Computed values

am-InGaZnO4, O atom (bonded to 1 In and 2 Ga; 3.78 Å from the defect) at interstitial H (charge -1; as H on metal; nearest metals Zn at 1.7 Å, In at 1.8 Å, Zn at 2.8 Å, In at 2.8 Å and Ga at 2.9 Å)
functional: r2SCAN
remark: not checked against measurements; a learned potential made the glass; usually not the lowest form at this charge; without the cell's charged background, about 0.2 eV higher per unit of positive charge; with the core hole its sign may differ
initial-state O 1s binding-energy shift (relative to its element's mean in the defect-free film): -0.04 eV
initial-state O 1s binding-energy shift (relative to the same atom without the defect): 0.09 eV

InI2⁺ + I dissociation pathway of isolated InI3⁺
functional: ωB97M-V//ωB97X-D3(BJ)
remark: not checked against measurements
dissociation energy at 0 K: 0.64 eV

Si–N scission reaction between F⁻ and a water-solvated silicon nitride cluster (Si(NH2)2F-NHSiH3), 2 additional explicit water molecules, 1 M etchant, associative mechanism
functional: ωB97M-V/SMD//B3LYP-D4
remark: this method missed its lab check; the change with temperature is unreliable; ωB97M-V's Si-N barriers are far below those from measured etch rates
Gibbs energy barrier at 80 °C (largest rise from the reactants or any minimum reached first, even off the path): 82.3 kJ/mol
log10 of the Eyring rate per bond in s⁻¹ (80 °C, 1 mol/L of etchant): 0.7

aqueous species Bi(C3H4N2)(OH)(H2O)4²⁺, pentagonal pyramidal, singlet, ligand bound by 1 ring N, protonated at ring N; ligand, in any protonation state: pyrazole
functional: B3LYP-D4/C-PCM with no outer waters
O-H bond length of the most positive H: 0.972 Å
zero-point energy: 478.4 kJ/mol
coordination number of Bi: 6

SiO2 on the (110) surface of Si0.75Ge0.25 constrained in plane to the silicon lattice, O atom (bonded to 2 Si at 1.61 to 1.64 Å with an angle of 137°; 2.6 Å from the defect's centre; 5.4 Å into the amorphous SiO2 from the interface) at an O vacancy (charge 0; 4.7 Å into the amorphous SiO2 from the interface) in a stack
functional: HSE06 ΔSCF
remark: atoms' shifts narrowly missed their lab check; one small model of the interface
core-level O 1s binding-energy shift (relative to the mean line inside the amorphous SiO2 without the defect): -0.11 eV

Al at the Σ9 (114)[1-10] symmetric tilt grain boundary in fcc Rh, substituting for Rh on the boundary plane, one solute atom per 1.23 nm²
functional: r2SCAN
remark: this method missed its lab check
segregation energy from a substitutional site in bulk Rh (negative if bound): -0.17 eV

amorphous SiO2 (densified), one N2 molecule, at one supercell's bottleneck, ringed by 7 Si and 7 O atoms and centred 1.85 Å from the nearest atom of the empty host, with a closest N–O contact of 2.38 Å
functional: r2SCAN on r2SCAN+rVV10 geometries
remark: not checked against measurements; the glass is a bond-switching model
barrier to permeation (highest point of the easiest path through the glass, relative to the free gas): 2.81 eV
barrier to diffusion (highest point of the easiest path through the glass, relative to the lowest site): 2.24 eV

the aqueous cleavage of the Sc-O bond of Sc(OH)2(H2O)-OSc(OH)2(H2O) (a cluster model of Sc2O3) by water, 3 further explicit waters, in pure water, hydrolysis
functional: LC-ωPBE-D3(BJ)/SMD//B3LYP-D4
remark: this method missed its lab check; includes the metal's uptake of water; the metal may hold too few waters; forms with a further bridge, which can be much lower, were left out
Gibbs energy of the reactant complex relative to the separated reactants (25 °C): -43.3 kJ/mol
Gibbs energy of the transition state relative to the separated reactants (Sc-O breaks, 25 °C): -2.3 kJ/mol
Gibbs energy of the product complex relative to the separated reactants (25 °C): -25.9 kJ/mol

HfCp2Me2 adsorbed on Mo(110), with half a layer of O in threefold hollows (2×1), intact molecule, surface coverage 0.89 nm^-2
functional: rev-vdW-DF2
remark: at best metastable, as a reacted form is lower in r2SCAN+rVV10
shortest bond from adsorbate C to surface Mo: 2.34 Å

OH adsorbed on Al-terminated θ-CuAl2(001)
functional: rev-vdW-DF2
remark: this method missed its lab check
formation energy (against H2O(g) and H2(g)): -1.49 eV

AlCl3 adsorbed on fluorinated anatase TiO2(001), with 4.7 terminal F per nm², intact molecule, surface coverage 0.78 nm^-2
functional: HSE06-D3//r2SCAN+rVV10
remark: not checked against measurements; the real surface's reconstruction is left out
adsorption energy (against half a free Al2Cl6 molecule): -0.90 eV

Li2Sb in P-62c, r2SCAN structure
functional: r2SCAN + Boltzmann transport with a constant mean free path
remark: this method missed its lab check; a component's sign depends on the scattering that is assumed; may not be converged; so anisotropic that a polycrystal's value can lie far from the mean
ordinary weak-field Hall coefficient at 295 K (negative if electron-like) (field along a): 28.4 ×10⁻¹⁰ m³/C
ordinary weak-field Hall coefficient at 295 K (negative if electron-like) (field along c): -34.4 ×10⁻¹⁰ m³/C
ordinary weak-field Hall coefficient at 295 K (negative if electron-like) (averaged over directions): 7.49 ×10⁻¹⁰ m³/C

Pca21-phase Hf0.5Zr0.5O2 with aluminum on 6.25% of its cation sites, 1.56% of its O sites vacant to compensate and a further 1.56% vacant without compensation, fully relaxed, one Hf15Zr15Al2O62 SQS, uniform shift-across (SA) switching path through Pbcm, O passing through the cation planes
functional: PBEsol
remark: not checked against measurements
switching barrier: 141.9 meV per formula unit
energy of the reversed state relative to the start, with the dopants left in place: 29.2 meV per formula unit
spontaneous polarization (half the charge switched along c): 70.3 μC/cm²

Σ31 (7-32)[11-2] symmetric tilt grain boundary in CsCl-type RhAl
functional: RPBE
remark: not checked against measurements
grain boundary energy: 1.385 J/m²

clean Si(001)-2×1, reaction Te (adatom) + Si (top layer) → Te (top layer) + Si (adatom) (an adatom's exchange into the top layer), 2.36 nm² cell
functional: transition-state theory on RPBE//r2SCAN+rVV10
remark: not checked against measurements; a structure isn't fully relaxed
log10 of the rate constant of crossing the barrier in s⁻¹ (400 °C): -1.8
log10 of the rate constant of crossing the barrier in s⁻¹ (600 °C): 1.6
log10 of the rate constant of crossing the barrier in s⁻¹ (800 °C): 3.8
log10 of the rate constant of crossing the barrier in s⁻¹ (1000 °C): 5.2

distorted, bare (100) slab of cubic TaN, Cl atom (bonded to Ta of the surface; Cl-surface Ta 2.41 Å) of reacted Cl2 (split into 2 × Cl (on Ta)), surface coverage 0.65 nm⁻²
functional: PBEsol ΔSCF on r2SCAN+rVV10 geometries
remark: its lab check passed, but had no case like this; the thin slab distorts; the surface is metastable, as it has a lower form; the slab is probably too thin, so it may be 0.4 eV off; other products may be lower
core-level Cl 2p3/2 binding energy (from the Fermi level, calibrated to one measured line): 198.47 eV